r2SCAN+rVV10 gives cubic NiSi2 (111)/monoclinic Ag2ZnSiS4 (010) (remark: this method failed a lab check: work of separation) a work of separation of 0.993 J/m². r2SCAN+rVV10 with HSE06 band edges gives a film of Pd (001) on ZrSiO4 (101) an electron barrier of 3.55 eV. r2SCAN+rVV10 with HSE06 band edges predicts that a cubic GaSb (110)/tetragonal AuBr (001) stack has a valence offset (film less substrate) of 1.37 eV and a conduction offset (film less substrate) of -0.514 eV. DFT-r2SCAN gives Au in Pt at 550 K a segregation energy at the deepest site of -0.383 eV and a volume added per dissolved atom of 1.98 Å³. r2SCAN+rVV10 with HSE06 band edges gives P42/ncm AuBr(001) on P63/mmc MoSe2(0001) a valence offset (film less substrate) of -0.488 eV and a conduction offset (film less substrate) of 0.615 eV. r2SCAN+rVV10 predicts that cubic Cu (111)/rhombohedral KLuS2 (10-14) has a shortest distance across of 2.44 Å and an interface dipole of 2.06 eV. DFT-r2SCAN predicts that a-Al2O3 covered by Sr3Ta (remark: a learned potential made the glass; this method failed a lab check: effective work function on HfO₂) has an effective work function of 3.40 eV. r2SCAN+rVV10 predicts that cubic V3Ge (110)/cubic NdHg (110) has a work of separation of 2.73 J/m², a shortest distance across of 2.63 Å and a contact potential of 0.400 eV.